1. reaction Mo(C6H6)(CO)3* → Mo(cyclo[CCHCHCHCHCH])(CO)3* + H* on Mo(110) precovered with 11.4 O per nm², 1.75 nm² cell: r2SCAN+rVV10//rev-vdW-DF2 (remark: the same calculation in rev-vdW-DF2 missed its lab check on clean surfaces' barriers; the layer has a lower arrangement that the search missed; the layer rearranges into a higher form than its reference, and a lower one may exist) reverse activation barrier from the separately adsorbed products 1.11 eV, energy of the transition state relative to the gas-phase reactant -0.48 eV
2. HCOOH* dissociation to COOH* + H* on CO/Rh(111) with 9.9 CO species/nm², 1.01 nm² cell: RPBE//rev-vdW-DF2 reverse activation barrier from the separately adsorbed products 0.73 eV, energy of the transition state relative to the gas-phase reactant 1.66 eV
3. the reaction H2* → 2 H* on Ru(0001) precovered with 2.5 chd per nm², 1.59 nm² cell, chd: 1,3-cyclohexadiene: r2SCAN+rVV10//rev-vdW-DF2 (remark: the same calculation in rev-vdW-DF2 missed its lab check on clean surfaces' barriers) reverse activation barrier from the separately adsorbed products 0.77 eV, energy of the transition state relative to the gas-phase reactant -0.42 eV
4. reaction CHC* → CH* + C* on Co/Si-terminated CoSi(100) precovered with 12.8 Si per nm², 1.17 nm² cell: rev-vdW-DF2 (remark: this method missed its lab check on clean surfaces' barriers; the surface itself rearranges; the barrier may be too high, as the path starts above the reactants' lowest state; the products may have a lower form, or attract) reverse activation barrier from the separately adsorbed products 0.78 eV
5. reaction CuCl* + Al* → AlCl* + Cu* on Al-terminated θ-CuAl2(001) precovered with 15.7 Al per nm², 1.46 nm² cell: optB88-vdW//rev-vdW-DF2 (remark: the same calculation in rev-vdW-DF2 missed its lab check on clean surfaces' barriers; the surface itself rearranges; an adsorbed state may be short-lived; the barrier may be too low, as DFT didn't follow the whole path; only an estimate, as no saddle converged) reverse activation barrier from the separately adsorbed products 0.96 eV
6. the reaction MoCl* → Mo* + Cl* on Si-terminated tetragonal MoSi2(112) precovered with 7.3 Si per nm², 1.24 nm² cell: rev-vdW-DF2 (remark: this method missed its lab check on clean surfaces' barriers; the surface itself rearranges; the layer rearranges into a lower form than its reference; the saddle has no imaginary mode on a rigid slab; the layer rearranges into a higher form than its reference, and a lower one may exist; the search may have missed a lower arrangement of the layer; the products may have a lower form, or attract) reverse activation barrier from the separately adsorbed products 0.12 eV
7. the reaction HCl* → Cl* + H* on Ir(111) precovered with 6.8 Cl per nm², 1.03 nm² cell: RPBE//rev-vdW-DF2 reverse activation barrier from the separately adsorbed products 0.82 eV
8. the reaction HCl* + O* → OH* + Cl* on Ni/Si-terminated NiSi(111) precovered with 10.4 O per nm², 1.16 nm² cell: RPBE//rev-vdW-DF2 (remark: the surface itself rearranges; the layer rearranges into a lower form than its reference; an adsorbed state may be short-lived; the layer has a lower arrangement that the search missed; the layer rearranges into a higher form than its reference, and a lower one may exist; the search may have missed a lower arrangement of the layer; may include a further rebuilding of the surface; the top lies below the separated reactants or products) reverse activation barrier from the separately adsorbed products 1.00 eV
9. SiH2Cl2(ads) → SiHCl2(ads) + H(ads) on TiSi2(111) (C54 phase, Si termination, Cl precoverage 10.3 nm⁻²), 1.36 nm² cell: RPBE//rev-vdW-DF2 (remark: the surface itself rearranges; the layer rearranges into a higher form than its reference, and a lower one may exist; an adsorbed state may be short-lived; the layer rearranges into a lower form than its reference; the layer has a lower arrangement that the search missed; counts from the reactant's rearranged layer; the top may be too high, as its layer is in a higher form than the reactant's; may include a further rebuilding of the surface) reverse activation barrier from the separately adsorbed products 1.59 eV
10. reaction CHC* → CH* + C* on Al/Sc-terminated Al3Sc(111) precovered with 13.8 N per nm², 1.16 nm² cell: RPBE//rev-vdW-DF2 (remark: the surface itself rearranges; the layer rearranges into a higher form than its reference, and a lower one may exist; an adsorbed state may be short-lived; an adsorbed atom has sunk below the surface; the layer has a lower arrangement that the search missed; the barrier may be too high, as the path starts above the reactants' lowest state; counts from the reactant's rearranged layer; the top may be too high, as its layer is in a higher form than the reactant's; the layer is metastable) reverse activation barrier from the separately adsorbed products 2.58 eV
11. reaction Si3H8* → SiH3SiHSiH3* + H* on Si-terminated CoSi2(111) precovered with 6.3 CH2CHCH2 per nm², 1.12 nm² cell: r2SCAN+rVV10//rev-vdW-DF2 (remark: the same calculation in rev-vdW-DF2 missed its lab check on clean surfaces' barriers; the surface itself rearranges; an adsorbed state may be short-lived; the search may have missed a lower arrangement of the layer; the barrier may be too low, as DFT didn't follow the whole path) reverse activation barrier from the separately adsorbed products 1.33 eV